compound, system, functional, remark, result
β-ZrF₄ (1̄11) facet, "ligand transfer F* + AlCl(CH3)2 → Cl* + AlF(CH3)2, which hands Cl to a top Zr atom (originally bonded to 6 F), 1.80 nm² cell", HSE06-D3(BJ)//r2SCAN+rVV10, r2SCAN+rVV10 missed its lab check on barriers; a barrierless path may exist; a higher saddle may lie on the way; a lower path may exist, "activation energy Ea, referenced to the adsorbed state 0.76 eV; ΔETS (relative to the separated reactants) -0.57 eV; Ea,rev (from the adsorbed products) 0.77 eV; highest overall barrier between any state and a later state, with the desorption step counted 1.39 eV"
clean (101̄0) AlN, "reaction N2H4(g) → NH2* + NH2* (dissociative adsorption; NH2 goes to the Al atom and NH2 to the N atom) at two top atoms that face each other across a trough (bare Al and bare N), 1.23 nm² cell", HSE06-D3(BJ)//r2SCAN+rVV10, r2SCAN+rVV10 missed its lab check on barriers, forward barrier from the adsorbed state 2.92 eV; ΔETS (vs. separated reactants) 0.22 eV; activation energy of the backward reaction 2.39 eV
"Ge(100)(2×1)-Cl, one Cl atop each dimer atom", "etch step Br(g) → Br (on the site's own Ge), with none of the surface's bonds parted (the first reaction of Br• near the Ge-Ge dimer bond of (*Ge)2(*GeCl)GeCl), 1.28 nm² cell", rev-vdW-DF2//r2SCAN+rVV10, r2SCAN+rVV10 missed its lab check on barriers; a barrierless path may exist; another bond may react more easily; its electronic state is in doubt; semilocal DFT tends to lower or remove radicals' barriers; the etchant has already bound at the start; the saddle may be that of another motion, activation barrier relative to the initial state 0.06 eV
unpassivated β-Ga₂O₃ (010) surface, "etch step HBr(g) → Br (on 2 Ga) + H (on 1 O) (HBr splitting its H-Br bond, starting over Ga and O), 1.37 nm² cell", r2SCAN+rVV10, "not checked against measurements; no saddle was found; the surface is metastable, as it has a lower form", energy barrier measured from the path's initial state 0.00 eV
"Si(110), with one H on each top Si atom", "etch step (*Si)(*SiH)SiI2 → the surface without it + SiI2(g) (SiI2 leaving; once the site has reacted with 1 HI), 1.25 nm² cell", r2SCAN+rVV10, this method missed its lab check on barriers, energy barrier 1.23 eV; reverse barrier height measured from the adsorbed product state 0.88 eV
otherwise hydrogen-terminated Si(110) surface, "reaction Ge2H5* + H* → GeH2* + GeH4(g) (elimination from an adsorbed fragment; the group's GeH3 leaves with the other site's H, and its Ge atom bonds to that site) at two bonded surface atoms (Ge-Ge2H5 and Ge-H), 1.25 nm² cell", HSE06-D3(BJ)//r2SCAN+rVV10 with a CCSD(T) cluster correction, not checked against measurements; the saddle may be that of another motion, "activation barrier, largest rise from a minimum to a saddle 2.52 eV; reverse activation energy (largest rise from a minimum to a saddle point) 0.89 eV"
α-cristobalite SiO₂(101) slab with 4.9 single Si–OH groups per square nanometer of surface, "reaction Ta-O-H* + LaCp3 → Ta-O-La(C5H5)2* + CpH (next cycle's ligand exchange; following O-H* + TaCl5 → O-TaCl4* + HCl and then O-TaCl4* + H2O → O-TaCl3(OH)* + HCl and then O-TaCl3(OH)* + H2O → O-TaCl2(OH)2* + HCl and then O-TaCl2(OH)2* + H2O → O-TaCl(OH)3* + HCl and then O-TaCl(OH)3* + H2O → O-Ta(OH)4* + HCl; the grafted Ta is bonded to one O and one OH of the surface), 1.63 nm² cell", HSE06-D3(BJ)//r2SCAN+rVV10, r2SCAN+rVV10 missed its lab check on barriers, "forward barrier from the adsorbed state 0.36 eV; ΔETS (vs. separated reactants) -1.26 eV; Ea,rev (from adsorbed products) 0.43 eV; overall barrier height including desorption, max(Ej − Ei) over all states i and later states j 0.76 eV"
"diamond(100)-(2×1), with one H on each dimer atom", "etch step (*C)2(*CH)CH + HF(g) + HF(g) → (*C)2(*CH)CF + HF(g) + H2(g) (HF replacing H, with a second HF as the proton's relay), 1.01 nm² cell", rev-vdW-DF2//r2SCAN+rVV10, r2SCAN+rVV10 missed its lab check on barriers; the saddle may be that of another motion, forward barrier from the adsorbed state 3.00 eV; ΔETS vs. isolated reactants 2.54 eV; reverse barrier height measured from the adsorbed product state 2.31 eV
bare rutile GeO2(110), "etch step *OH + *OH → *O + H2O(g) (H2O forming from OH and a neighbouring OH; once the site has reacted with 2 HF), 1.07 nm² cell", RPBE//r2SCAN+rVV10, not checked against measurements; sensitive to the slab's thickness; the initial surface may have a lower form, energy barrier 1.91 eV; reverse barrier height measured from the adsorbed product state 0.78 eV
bare GaN(101̄0) slab, "etch step CF3I(g) → CF3 (on 1 Ga) + I (on 1 Ga), where the CF3 is held only through its F, with no bond from its C to the surface (CF3I breaking its C-I bond), 0.99 nm² cell", rev-vdW-DF2//r2SCAN+rVV10, not checked against measurements, forward barrier from the adsorbed state 1.48 eV; ΔETS vs. isolated reactants 0.53 eV; overall activation barrier ΔE‡ (largest uphill difference between any state and a subsequent one) 1.52 eV
β-Si₃N₄(101̄0) passivated by 4.5 NH₂ and 4.5 NH per nm², "etch step (*N)2SiF2 + HF(g) + NH3(g) → (*N)SiF3 + *NH + NH3(g) (HF breaking the Si-N back bond, with NH3 as the proton's relay; once the site has reacted with 1 HF), 1.32 nm² cell", HSE06-D3(BJ)//r2SCAN+rVV10, r2SCAN+rVV10 missed its lab check on barriers; a higher saddle may lie on the way; a lower path may exist; the saddle covers only part of the step, "activation energy Ea, referenced to the adsorbed state 1.29 eV"
"hydroxylated bixbyite In2O3(111), with 3.4 bridging OH per nm²", "reaction O-ZnMe* + H2O → O-Zn(OH)* + CH4 (co-reactant's ligand exchange; following O-H* + ZnMe2 → O-ZnMe* + CH4; the grafted Zn is bonded to one O and one OH of the surface), 1.78 nm² cell", rev-vdW-DF2//r2SCAN+rVV10, r2SCAN+rVV10 missed its lab check on barriers, Ea (relative to the adsorbed state) 1.45 eV; energy of the transition state above the separated reactants 0.50 eV; activation energy of the reverse reaction starting from the adsorbed products 0.94 eV
amorphous ZrO₂ network, "reaction Zr-O + HBr → Zr-Br + H-O of one molecule with one Zr-O bond, at the bond with the lowest transition state found", PBE0-D3(BJ) on r2SCAN+rVV10 geometries, "barely checked against measurements; a learned potential made the glass; probably about 0.2 eV too low, to judge by coupled cluster on molecules; the search is unsure in glasses with a metal; the molecule may have easier ways to react", energy barrier relative to the most stable pre-reaction complex at the bond 0.07 eV
pristine bixbyite Sc₂O₃(111) surface, "ligand transfer O* + SF4 → O-SF3* + F*, which hands F to a top Sc atom (originally bonded to 5 O), 1.67 nm² cell", RPBE//r2SCAN+rVV10, not checked against measurements; a barrierless path may exist; the ligand ends on another atom, "activation energy Ea, referenced to the adsorbed state 0.03 eV; ΔETS (relative to the separated reactants) 0.05 eV; reverse activation barrier, Ea,rev 1.01 eV"
otherwise uncovered (110) surface of InP, "reaction H* + H* → H2(g) (recombinative desorption) at two bonded surface atoms (In-H and P-H), 1.47 nm² cell", RPBE//r2SCAN+rVV10, r2SCAN+rVV10 missed its lab check on barriers; a higher saddle may lie on the way, activation barrier 1.56 eV; activation energy of the reverse reaction starting from the adsorbed products 1.52 eV
"hydroxylated wurtzite ZnO(10-10), with 3.0 terminal OH, 3.0 bridging OH and 3.0 H2O per nm²", "reaction O-H* + InMe3 → O-InMe2* + CH4 (first ligand exchange), 1.34 nm² cell", r2SCAN+rVV10, this method missed its lab check on barriers; other bonds change too, "Ea (relative to the adsorbed state) 0.58 eV; energetic span δE, max(Ej − Ei) with state j after state i, desorption included 0.58 eV"
anatase TiO₂(001) with a terminal hydroxyl coverage of 4.7 OH/nm², "reaction O-H* + Ti(NEt2)4 → O-Ti(NEt2)3* + HNEt2 (first ligand exchange), 1.28 nm² cell", RPBE//r2SCAN+rVV10, r2SCAN+rVV10 missed its lab check on barriers; a barrierless path may exist; a higher saddle may lie on the way; a lower path may exist; crowded by its periodic images; no saddle was found, "activation barrier from the start of the path -0.48 eV; energetic span δE, max(Ej − Ei) with state j after state i, desorption included 0.92 eV"
bare Pd(111), "reaction AlMe3 → AlMe2* + Me* (dissociative adsorption), 1.05 nm² cell", r2SCAN+rVV10, this method missed its lab check on barriers; r2SCAN+rVV10's magnetism here may be an artefact, Ea (relative to the adsorbed state) 0.07 eV; energy of the transition state above the separated reactants -2.13 eV; barrier for the reverse reaction 0.29 eV
α-Al₂O₃(0001) hydroxylated to 15.3 bridging OH/nm², "reaction O-InMe2* + H2O → O-InMe(OH)* + CH4 (co-reactant's ligand exchange; following O-H* + InMe3 → O-InMe2* + CH4; the grafted In is bonded to one O and one OH of the surface), 1.37 nm² cell", r2SCAN+rVV10, this method missed its lab check on barriers, "forward barrier from the adsorbed state 1.00 eV; ΔETS (vs. separated reactants) 0.21 eV; Ea,rev (from adsorbed products) 1.24 eV"
bare Pt(111), "reaction Co(C5H5)(CO)* → Co(C5H5)* + CO* (further dissociation; following CoCp(CO)2 → Co(C5H5)(CO)* + CO*; the grafted Co is bonded to three Pt of the surface), 1.07 nm² cell", rev-vdW-DF2//r2SCAN+rVV10, not checked against measurements; its electronic state is in doubt, activation barrier from the start of the path 0.36 eV; barrier for the reverse reaction 0.60 eV
"m-HfO₂(1̄11), clean surface", "ligand transfer O* + SiF4 → O-SiF3* + F*, which hands F to a top Hf atom (originally bonded to 6 O), 1.31 nm² cell", ωB97M-V//r2SCAN+rVV10, not checked against measurements; a higher saddle may lie on the way; the saddle covers only a later part of the step, "activation energy Ea, referenced to the adsorbed state 0.13 eV; ΔETS (relative to the separated reactants) -2.00 eV"
fivefold site of ScF₃(100), "ligand transfer F* + TiCl4 → Cl* + TiFCl3, which hands Cl to a top Sc atom (originally bonded to 5 F), 1.62 nm² cell", RPBE//r2SCAN+rVV10, r2SCAN+rVV10 missed its lab check on barriers; a higher saddle may lie on the way; a lower path may exist, "activation energy Ea, referenced to the adsorbed state 0.35 eV; ΔETS (relative to the separated reactants) 0.40 eV; Ea,rev (from the adsorbed products) 0.11 eV"
Cl-covered Nb(110) (3.3 Cl atoms per nm² on the terrace), "etch step *NbOCl + *Cl → NbOCl2(g) (the Nb is an adatom, and takes Cl from the terrace), 1.23 nm² cell", RPBE//r2SCAN+rVV10, not checked against measurements, activation barrier 0.52 eV